The etch step (*O)2SiF2 + HF(g) + H2O(g) → (*O)SiF3 + *OH + H2O(g) (HF breaking the Si-O back bond, with H2O as the proton's relay) on α-quartz SiO2(0001) with 9.7 × 10¹⁴ F atoms/cm² (1.44 nm² cell) was studied in rev-vdW-DF2//r2SCAN+rVV10 (remark: not checked against measurements), where its energy change on co-adsorbing the two unreacted molecules (negative means bound) equals -0.73 eV, its rxn energy (sep. reactants → sep. products, best site found) equals -0.32 eV and its reaction energy before product desorption (relative to isolated reactants) equals -0.51 eV.